{"compound": "AsF5Fr2O", "space_group": "I4mm", "method": "LDA", "formation energy [eV per atom]": -2.53}
{"compound": "9R-BaGeO3", "space_group": "R-3m", "method": "TPSS", "remark": "doubtful: it includes the strain energy of another functional's geometry", "formation energy [eV per atom]": -2.30}
{"compound": "Al5As4Ga3P4", "space_group": "Cm", "method": "WC", "remark": "doubtful: it includes the strain energy of another functional's geometry", "formation energy [eV per atom]": -0.24}
{"compound": "CrGeTa", "space_group": "P-62m", "method": "HSE06", "formation energy [eV per atom]": 0.02}
{"compound": "MnO6SrTe", "space_group": "P312", "method": "r²SCAN+rVV10", "formation energy [eV per atom]": -2.11}
{"compound": "NiV", "space_group": "P4/mmm", "method": "RPA@PBEsol", "remark": "doubtful: it includes the strain energy of another functional's geometry", "formation energy [eV per atom]": -0.16}
{"compound": "IrMoTaTi", "space_group": "F-43m", "method": "MS-B86bl", "formation energy [eV per atom]": -0.61}
{"compound": "HISTi", "space_group": "R3m", "method": "SevenNet-l3i5+D3(BJ) (machine-learned potential)", "formation energy [eV per atom]": -1.02}
{"compound": "MoRh5", "space_group": "Cmmm", "method": "HSE06", "formation energy [eV per atom]": -0.24}
{"compound": "Au2InSb", "space_group": "P-1", "method": "MACE-MPA-0 (machine-learned potential)", "formation energy [eV per atom]": -0.13}
{"compound": "Al5Cu2Ru3", "space_group": "P2/m", "method": "PET-OMat-S (machine-learned potential)", "formation energy [eV per atom]": -0.57}
{"compound": "Mg2S4Se3Zn5", "space_group": "R3m", "method": "HSE06", "formation energy [eV per atom]": -1.05}
{"compound": "Hf3Pb2", "space_group": "P4/mbm", "method": "HSE06", "formation energy [eV per atom]": -0.05}
{"compound": "Cd2HgS2Te", "space_group": "Imm2", "method": "r2SCAN", "remark": "doubtful: it includes the strain energy of another functional's geometry", "formation energy [eV per atom]": -0.56}
{"compound": "AlLiMg2Te4", "space_group": "I-42m", "method": "r2SCAN", "formation energy [eV per atom]": -0.96}
{"compound": "Co2HfNi2Zn2Zr", "space_group": "P-4m2", "method": "LDA", "remark": "doubtful: it includes the strain energy of another functional's geometry", "formation energy [eV per atom]": -0.39}
{"compound": "CaAgAsS4", "space_group": "C2", "method": "r2SCAN", "formation energy [eV per atom]": -0.74}
{"compound": "Cd2Si2Sb3P", "space_group": "C2", "method": "LDA", "remark": "doubtful: it includes the strain energy of another functional's geometry", "formation energy [eV per atom]": 0.04}
{"compound": "Al6Cu3Pt", "space_group": "P3m1", "method": "mBEEF", "remark": "doubtful: it includes the strain energy of another functional's geometry", "formation energy [eV per atom]": -0.48}
{"compound": "C4Cr3Nb", "space_group": "Pm-3m", "method": "LDA", "remark": "doubtful", "formation energy [eV per atom]": 0.02}
{"compound": "Se6V2Zr", "space_group": "P-31m", "method": "MS-PBEl", "remark": "doubtful: it includes the strain energy of another functional's geometry", "formation energy [eV per atom]": -0.86}
{"compound": "CdK2Sn", "space_group": "Cmcm", "method": "SCAN", "remark": "doubtful: it includes the strain energy of another functional's geometry", "formation energy [eV per atom]": -0.29}
{"compound": "Al2InNP2", "space_group": "P3m1", "method": "PBEsol", "formation energy [eV per atom]": -0.32}
{"compound": "O2Ta", "space_group": "R-3m", "method": "SevenNet-l3i5 (machine-learned potential)", "remark": "doubtful: it includes the strain energy of another functional's geometry", "formation energy [eV per atom]": -2.28}